DFT results

When AcInO3 [Pnma, No. 62] is calculated with HSE06, the computed band gap is 3.9 eV.

When KMnNpCl6 [P-31c, No. 163] is calculated with HSE06, the computed band gap is 3.8 eV.